compound  case  theory  remark  reaction energy of ligand uptake [eV]
ScF3(100) at its fivefold site  reaction Sc* + F* + Si(CH3)3(OCH3)(g) → Sc(OCH3)* + SiF(CH3)3(g) at a top Sc atom (originally bonded to 5 F), 1.62 nm² cell  rev-vdW-DF2//r2SCAN+rVV10  not checked against measurements  -0.16
a-HfO2 with an areal fluorine density of 6.7×10¹⁴ cm⁻²  reaction HfH* + F* + SiH4(g) → HfH2* + SiH3F(g) at a top Hf atom (originally bonded to 5 F and 1 O), surface unit cell of 1.19 nm²  ωB97M-V//r2SCAN+rVV10  not checked against measurements; one patch of a glass that a learned potential made; the surface is metastable, as it has a lower form  0.91
amorphous AlOF  reaction Al* + F* + CH3OH(g) → Al(OCH3)* + HF(g) at a top Al atom (originally bonded to 4 F and 2 O), on a reconstructed surface, cell area 1.39 nm²  r2SCAN+rVV10  not checked against measurements; one site of one small amorphous model  0.09
fluorinated α-Al2O3 (0001) surface with an F coverage of 15.3 nm⁻²  reaction Al* + F* + SiI4(g) → AlI* + SiFI3(g) at a top Al atom (originally bonded to 3 O and 3 F), surface unit cell of 1.37 nm²  HSE06-D3(BJ)//r2SCAN+rVV10  not checked against measurements  1.17